Calculated properties

AuAl2 on GaN(000-1); r2SCAN with HSE06 band edges (remark: this method failed its lab check); Schottky barrier Φn 0.77 eV; Schottky barrier Φp 2.38 eV
VP/GaN(0001); r2SCAN with HSE06 band edges (remark: this method failed its lab check); Schottky barrier Φn 1.24 eV; Schottky barrier Φp 1.91 eV
LiPd(10-11) (P-6m2)/SrMg2Sb2(0001) (P-3m1); r2SCAN+rVV10 with HSE06 band edges (remark: this method failed a lab check: a barrier's change between two metals on one substrate); Schottky barrier Φn 0.32 eV; Schottky barrier Φp 0.98 eV
Y3Si5/Si(111), with Mg segregation; r2SCAN with HSE06 band edges (remark: this method failed its lab check); Schottky barrier Φn 0.35 eV; Schottky barrier Φp 0.77 eV
NiSi2(110)–antimonene monolayer interface; r2SCAN+rVV10 with HSE06 band edges (remark: this method failed a lab check: a barrier's change between two contacts, against spectra); Schottky barrier Φn 0.725 eV; Schottky barrier Φp 0.745 eV
Sb(0001)/La2O3(0001) interface; r2SCAN+rVV10 with HSE06 band edges; Schottky barrier Φn 3.13 eV
YB2/BAs(001); r2SCAN with HSE06 band edges (remark: this method failed its lab check); Schottky barrier Φn 1.30 eV; Schottky barrier Φp 0.46 eV
a-Ga0.8Sc0.2O1.09N0.27/GaN; r2SCAN with hybrid band edges (remark: a learned potential made the glass; this method failed a lab check: barrier for electrons); conduction band discontinuity ΔEc (positive if higher in Ga0.8Sc0.2O1.09N0.27) 0.529 eV